Simulation summary

r²SCAN on HSE06 geometries predicts that an Al–Al defect pair (AlB–AlB) in h-boron nitride (at the measured lattice, charge +1, spin 1/2, about C2 symmetry, nucleus: B with 3 N at 1.43 to 1.45 Å, 3.7 Å from the atom with the most spin, mean of 2 alike) (remark: in a test radical the isotropic part was over 25% off the all-electron value) has an isotropic ¹¹B hyperfine coupling a of 0.43 MHz and an axial ¹¹B hyperfine coupling b (A∥ = a + 2b) of 0.69 MHz.